DFT results

We ran MACE-MPA-0+D3(BJ) (machine-learned potential) on Ba2BiNbO6 (C2/m) (-0.8% [001] uniaxial strain) and found that its strain-induced change in total energy is 0.478 meV/atom and its uniaxial stress (tension positive) is -1.184 GPa.

We ran PBEsol on AlB4N5 (Imm2) (ε_biax = -1% in the (001) plane) and found that its strain-induced change in total energy is 2.992 meV/atom and its ⟨σ∥⟩ (tension positive) is -6.956 GPa.

We ran MACE-MPA-0 (machine-learned potential) on Ta2Se3 (P21/m) (+2.4% biaxial strain in the (100) plane, other dimensions held) and found that its strain-induced change in total energy is 13.41 meV/atom and its ⟨σ∥⟩ (tension positive) is 4.166 GPa.

We ran Stillinger-Weber (force field) on ordered Hg0.5Zn0.5S0.5Se0.5 (R3m) (ε_biax = -1.5% in the (0001) plane) and found that its strain-induced change in total energy is 3.858 meV/atom and its ⟨σ∥⟩ (tension positive) is -1.709 GPa.

We ran r²SCAN on Bi2O2S (P-3m1) (under biaxial strain of +2% in the (0001) plane, other dimensions fixed) and found that its strain-induced change in total energy is 9.400 meV/atom and its ⟨σ∥⟩ (tension positive) is 4.145 GPa.

When rhombohedral InSe ([1-100]–[11-20] shear strain: +1.12%) is calculated with r²SCAN+D3(BJ), the strain-induced change in total energy is 0.276 meV/atom and the shear stress component is 0.268 GPa.

When ZrP2O6F2 (P-3m1) (+1% biaxial strain in the (0001) plane) is calculated with LDA, the strain-induced change in total energy is 1.570 meV/atom and the ⟨σ∥⟩ (tension positive) is 1.871 GPa.

We ran GFN1-xTB (tight binding) on SnSi2 (I4_1/amd) (under biaxial strain of +1.6% in the (110) plane, other dimensions fixed) and found that its strain-induced change in total energy is 6.537 meV/atom and its ⟨σ∥⟩ (tension positive) is 2.519 GPa.